First-principles data

When dissociation of adsorbed Si₂H₆ into 2 adsorbed SiH₃ on Ru(0001) at a Cl precoverage of 5.9 nm⁻² (simulation cell of 1.02 nm² in the surface plane) is calculated with harmonic transition-state theory on rev-vdW-DF2 (remark: this method missed its lab check on clean surfaces' barriers; the barrier may be too low, as DFT didn't follow the whole path), the base-10 logarithm of the per-site reverse rate constant in s⁻¹ at 300 °C and unit coverages is 0.8 and the log₁₀ of the reaction probability per gas-surface collision at 300 °C, without blocking by the layer is 0.0.

We ran DFT-r2SCAN on antipolar orthorhombic (Pbca) Hf0.75Zr0.25O2 with Si on 3.12% of the cation sites (stress-free, one quasi-random Hf23Zr8SiO64 cell) (remark: not checked against measurements) and found that its shortest axis of the pseudocubic unit cell is 5.006 Å, its intermediate pseudocubic lattice parameter is 5.071 Å and its longest cell edge in the pseudocubic setting is 5.222 Å.